According to DFT-PBEsol, half-Heusler TiPtGe [F-43m] (-0.8% biaxial strain in the (001) plane) has a lowest optical phonon at the zone centre (negative if imaginary) of 199.7 cm⁻¹.